| formula | space group | method | result |
|---|---|---|---|
| Ba7H12I2 | P-6, No. 174 | HSE06 hybrid DFT | calculated least direct gap 4.19 eV; calculated band gap with spin-orbit coupling 3.97 eV; calculated least direct gap with spin-orbit coupling 4.10 eV |
| Tl3CeBi2Se6 | C2/m, No. 12 | r2SCAN+rVV10 | energy above hull 2 meV/atom; cohesive energy 3.59 eV/atom; density 7.59 g/cm³; formation energy with spin-orbit coupling -0.777 eV/atom |